Compound & System & Theory & Remark & Molecular adsorption energy (negative if bound) [eV] \\
\hline
OH-terminated amorphous HfO$_{2}$ (6.7 OH nm⁻²) & CF3COOH adsorbed, simulation cell cross-section 1.19 nm² & rev-vdW-DF2//r²SCAN+rVV10 & not checked against measurements; one patch of a glass that a learned potential made & -1.00 \\
amorphous Si$_{3}$N$_{4}$ with 4.3×10¹⁴ cm⁻² NH$_{2}$ and 4.3×10¹⁴ cm⁻² NH & bis(2,4-dimethylpentadienyl)ruthenium adsorbed on a full inhibitor layer of acetylacetone (enol) (bound by Hacac + NH2* → C5H7O2* + NH3; 3.4 per nm²), less one molecule per cell,, simulation cell cross-section 1.16 nm² & ωB97M-V//r²SCAN+rVV10 & not checked against measurements; one patch of a glass that a learned potential made; the slab has a lower form & -0.97 \\
clean (110) facet of W & bis(tert-butylimido)bis(dimethylamido)molybdenum adsorbed on a full inhibitor layer of ethanol (bound by EtOH → C2H5O* + ½ H2; 6.7 per nm²), less one molecule per cell,, simulation cell cross-section 1.48 nm² & optB88-vdW//r²SCAN+rVV10 & not checked against measurements; the reference layer relaxed to a lower form & -1.05 \\
bare Ru(0001) & RuO4 adsorbed on a full inhibitor layer of pyridine (bound by pyridine → pyridine*; 2.5 per nm²), 1.57 nm² cell & r²SCAN+rVV10 & not checked against measurements & -2.98 \\
clean (111) facet of Cu & (cyclopentadienyl)tris(dimethylamido)hafnium adsorbed on a full inhibitor layer of methanethiol (bound by MeSH → CH3S* + ½ H2; 6.1 per nm²), less one molecule per cell,, simulation cell cross-section 1.48 nm² & optB88-vdW//r²SCAN+rVV10 & not checked against measurements & -1.07 \\
SiO$_{2}$ (amorphous, dried, strained exposed Si, 1.4 free OH/nm²) & SiH3Cl adsorbed, simulation cell cross-section 1.45 nm² & ωB97M-V//r²SCAN+rVV10 & not checked against measurements; one patch of a glass that a learned potential made; the slab has a lower form & -0.54 \\
pristine TiN(100) & bis(ethylbenzene)molybdenum adsorbed on a full inhibitor layer of ethanol (bound by EtOH → C2H5O* + ½ H2; 6.7 per nm²), less one molecule per cell,, simulation cell cross-section 1.78 nm² & r²SCAN+rVV10 & not checked against measurements & -0.89 \\
OH-terminated amorphous TiO$_{2}$ (4.1 OH nm⁻²) & dicarbonyl(methylcyclopentadienyl)(nitrosyl)molybdenum adsorbed, simulation cell cross-section 1.46 nm² & r²SCAN+rVV10 & not checked against measurements; one patch of a glass that a learned potential made & -1.01 \\
amorphous WO$_{3}$ with 4.1 OH/nm² (model of the native oxide on W) & tetrakis(dimethylamido)hafnium adsorbed on a full inhibitor layer of bis(dimethylamino)dimethylsilane (bound by SiMe2(NMe2)2 + 2 H* → SiC4H13N* + C2H7N; 2.0 per nm²), less one molecule per cell,, simulation cell cross-section 1.46 nm² & optB88-vdW//r²SCAN+rVV10 & not checked against measurements; one patch of a glass that a learned potential made & -1.21 \\
bare Mo(110) & NH3 adsorbed, 1.12 nm² cell & rev-vdW-DF2//r²SCAN+rVV10 & this method missed its lab check on desorption & -1.12 \\
OH-terminated amorphous Al$_{2}$O$_{3}$ (7.2 OH nm⁻²) & MoF6 adsorbed on a full inhibitor layer of butylphosphonic acid (bound by BuPO3H2 + OH* → PC4H10O3* + H2O; 5.4 per nm²), less one molecule per cell,, simulation cell cross-section 1.11 nm² & rev-vdW-DF2//r²SCAN+rVV10 & not checked against measurements; includes a rearrangement of the surface; one patch of a glass that a learned potential made; the reference layer relaxed to a lower form; the slab has a lower form & -0.64 \\